Simulation summary

| crystal | space group | theory | result |
|---|---|---|---|
| Li2NiGe3O8 | P4332 | r²SCAN+U | Li-site Vzz 0.046 ×10²¹ V/m²; EFG asymmetry (Li) 0.00; magnitude of e²qQ/h at the Li site 0.045 MHz; frequency of the uppermost Li NQR line 0.022 MHz; Ni-site Vzz -0.60 ×10²¹ V/m²; EFG asymmetry (Ni) 0.00 |
| orthorhombic Sc6Sn5 | Ibam | r2SCAN | Bader volume averaged over Sc sites 13.0 Å³; Bader volume averaged over Sn sites 35.9 Å³ |
| trigonal tristrontium magnesium disilicate | P-3m1 | r2SCAN | effective mass of electrons 0.43 mₑ |
| monoclinic Zr2Se | C2/m | HSE06 | theoretical Eg 0.0 eV |
| cubic Rb3HSe | Pm-3m | r²SCAN+rVV10 | mean atomic volume 31 Å³/atom |
| orthorhombic La2Rh2Al | Cmce | r2SCAN | mean atomic volume 22 Å³/atom |
| triclinic Ca2CoAlO5 | P1 | HSE06 | magnitude of the largest Co magnetic moment within atomic spheres 2.98 μ_B; magnitude of the largest O magnetic moment within atomic spheres 0.15 μ_B |
| RbPb2PuO6 | R3 | r²SCAN+U | mean atomic volume 18 Å³/atom |
| rhombohedral Tl3NbSe3S | R3m | r²SCAN+rVV10 | energy above the hull (EAH) 6 meV/atom; cohesive energy Ec 3.83 eV atom⁻¹; ρ 6.80 g/cm3; ΔHf (incl. SOC) -0.648 eV atom⁻¹ |
| orthorhombic CoTaS4 | Pmn21 | r²SCAN+rVV10 | per-atom electron population of the occupied Co(3d) states 7.6; DOS-weighted average of E − E_VBM over occupied Co 3d states -2.02 eV; per-atom electron population of the occupied Ta(5d) states 3.7; per-atom electron population of the occupied S(3p) states 4.4; DOS-weighted average of E − E_VBM over occupied S 3p states -3.43 eV |
| orthorhombic Mn2Pt3Cu3 | Pmmm | r2SCAN | Bader volume averaged over Mn sites 10.1 Å³; Bader volume averaged over Pt sites 18.4 Å³; Bader volume averaged over Cu sites 11.5 Å³ |
| Na2ZrSe3 | C2/m | r2SCAN | conduction-band effective mass 21° off the bc-plane normal 0.62 mₑ; conduction-band effective mass along b 0.81 mₑ; electron mass 21° off the c-axis 1.3 mₑ |